Task: estimate the HSE06 on r²SCAN geometries result for an O atom (bonded to 3 In and 1 Ga; 3.23 Å from the defect) at an O vacancy (charge 0; the missing O was bonded to 2 Ga and 1 Zn; nearest metals Zn at 1.5 Å, Ga at 1.5 Å, Ga at 2.6 Å, In at 3.3 Å and In at 3.8 Å) in low-density amorphous InGaZnO4 (5.24 g/cm³) (remark: such values missed their lab check; a learned potential made the glass; includes a lasting rearrangement of the glass).
Answer: C_Q(¹⁷O) 2.07 MHz

Q: What does r²SCAN+rVV10 give for the reaction [C2H3O2]* + HfCp(OMe)3 → OMe* + [C2H3O2]Hf(C5H5)(OMe)2 (HfCp(OMe)3 = (cyclopentadienyl)trimethoxohafnium) at a full inhibitor layer of acetic acid (bound by AcOH + OH* → C2H3O2* + H2O; 3.4 per nm²) on amorphous SiO2 film surface with an areal OH density of 4.1/nm² (cell footprint 1.45 nm²) (remark: not checked against measurements; one patch of a glass that a learned potential made; the slab has a lower form)?
A: The energy of the transition state with respect to the separated reactants is -0.10 eV, the reaction barrier from the adsorbed state is 0.77 eV, the energy change of reaction from isolated reactants to adsorbed products is -1.39 eV and the reaction energy including product desorption, relative to the separated reactants is -0.41 eV.